Simulation summary

At the PBE level, GaBP2 in P-4m2 (on the lattice of InBP2) shows an elastic modulus C33 of 153.8 GPa, an elastic modulus C44 of 69.66 GPa, a Voigt-Reuss-Hill Poisson ratio ν_VRH of 0.097, a longitudinal sound speed in the polycrystalline material of 6.678 km s⁻¹, a transverse wave speed c_T in a polycrystalline solid of 4.462 km s⁻¹ and an elastic Debye temperature θ_D of 553.3 K. According to r²SCAN, Sr2Sc2FeO6 in P1 has a net spin moment of 0.00 μB per atom.